Within r²SCAN+rVV10 with HSE06 band edges, cubic Laves phase ZrW2(111) on top of cubic InSb(111)A (remark: this method failed a lab check: a barrier's change between two metals on one substrate) is found to have a φ_Bn of -0.06 eV and a φ_Bp of 0.15 eV. monolayer HfSe2 on IrO2(110) was studied in r²SCAN+rVV10 with HSE06 band edges (remark: this method failed a lab check: a barrier's change between two contacts, against spectra), where its φ_Bn equals 0.867 eV and its φ_Bp equals 0.269 eV. Within r²SCAN with HSE06 band edges, a PdGe/AlP(001) Schottky contact (remark: this method failed a lab check: a barrier's change between two contacts on one III–V crystal; this method failed a lab check: a barrier's change between two nitrides or other such compounds on Si or Ge) is found to have a φ_Bn of 0.81 eV and a φ_Bp of 1.45 eV. Fm-3m Au(111) on R-3m B(10-11) was studied in r²SCAN+rVV10 with HSE06 band edges (remark: this method failed a lab check: a barrier's change between two metals on one substrate), where its φ_Bn equals 1.69 eV and its φ_Bp equals 0.37 eV.